Simulation summary

Crystal  Symmetry  Method  Result
LiSnS$_{2}$  R-3m  DFT-r2SCAN  formation energy -0.81 eV per atom
YCoRu$_{3}$B$_{4}$  P2$_{1}$/m  DFT-r2SCAN  shear modulus 126 GPa; Young's modulus 324 GPa
BaZnPH  P4/nmm  G0W0 from HSE06  least direct gap by G0W0 from HSE06 1.59 eV; excess of the least direct gap over the band gap by G0W0 from HSE06 0.01 eV
CsCuSe  Cmcm  DFT-r2SCAN  formation energy -0.86 eV per atom